trigonal La2O3(01-11) deposited on ZnAs(001) was studied in r2SCAN+rVV10, where its work of separation equals 0.700 J/m², its shortest interatomic distance across the interface equals 1.95 Å and its interface dipole (ID) equals -1.35 eV.

Within r²SCAN, Zr2GeTe (space group #160) is found to have a weight gain in the first step of magnesium uptake of 1.6 %.

Within r2SCAN+rVV10 with HSE06 band edges, the Xe(111)/GeSb2Te4(0001) heterointerface is found to have a VBM of Xe relative to GeSb2Te4 of -3.44 eV and a CBM of Xe relative to GeSb2Te4 of 3.30 eV.

Cu2SnTe3(010) deposited on cubic HfO2(110), lattice match 2 was studied in r2SCAN+rVV10, where its shortest interatomic distance across the interface equals 2.73 Å and its interface dipole (ID) equals 0.0587 eV.